Simulation summary

r2SCAN+D4 run on Br2 Cl4 Cs2 Te1 (I4/mmm) finished: mean electron effective mass = 0.56 m_e
MS0 run on Cl4 Ge1 Mn1 (C2/m) (remark: doubtful) finished: mean electron effective mass = 2.06 m_e
rVV10 run on Ca2CdI6 (P-31m), sheet, 4 layers (remark: doubtful) finished: mean electron effective mass = 0.39 m_e
r2SCAN+D4 run on S1 Sb6 Se3 Te5 (Cm) finished: mean electron effective mass = 0.18 m_e
PBEsol run on Al1 As4 Ga5 P2 (Cm) finished: mean electron effective mass = 0.07 m_e
MS0 run on Br1 In1 S2 Sn1 (P2₁/m) finished: mean electron effective mass = 0.48 m_e
PBEsol run on Zn3CdHg2S6 (P1) finished: mean electron effective mass = 0.11 m_e
r2SCAN+rVV10 run on RhTeBr (R3m) finished: mean electron effective mass = 0.60 m_e
optB86b-vdW run on Bi2 Ge1 S4 (R3̄m) finished: mean electron effective mass = 0.23 m_e
PBEsol run on Br6 Ca1 K1 Na1 Sr1 (R3) finished: mean electron effective mass = 0.35 m_e
r2SCAN run on Na2CdSiSe4 (I-42m) finished: mean electron effective mass = 0.23 m_e
r2SCAN run on ZnCd4S2Te3 (Cm) finished: mean electron effective mass = 0.11 m_e
r2SCAN run on Ag6 Cs1 Rb1 S4 (C2/m) finished: mean electron effective mass = 0.46 m_e
PBEsol run on Ag1 Al5 Se8 (P4̄2m) finished: mean electron effective mass = 0.18 m_e
optB88-vdW run on Hf2S3Se (Pm) (remark: doubtful) finished: mean electron effective mass = 0.57 m_e
r2SCAN run on CsRbLi2Br4 (Imm2) finished: mean electron effective mass = 0.39 m_e
rVV10 run on In1 Sb1 Sn2 Te5 (P2₁), sheet, 2-layer stack (remark: doubtful: differences from other cells or methods may come from unequal k-meshes, smearings or other settings) finished: mean electron effective mass = 0.21 m_e
PBEsol run on Cs4Na2Li2TeSe3 (Fmm2) finished: mean electron effective mass = 0.24 m_e
SCAN run on Ag1 In1 Mg1 S3 (Cm) finished: mean electron effective mass = 0.20 m_e
LDA (VWN) run on GeSe (R-3m), sheet, 4 layers (remark: doubtful) finished: mean electron effective mass = 0.13 m_e
vdW-DF3-opt2 run on Ge1 Hg1 Rb2 Se4 (I4̄2m) finished: mean electron effective mass = 0.46 m_e
r2SCAN run on Sn2Ge4Te3S3 (Pm) finished: mean electron effective mass = 0.17 m_e
LDA run on Cd1 Mg2 S6 Zn3 (P31m) finished: mean electron effective mass = 0.18 m_e
PBEsol run on CdS (Cm) finished: mean electron effective mass = 0.11 m_e; vs lab value: CdS (phase not stated): electron mass = 0.2 m_e (isotropic)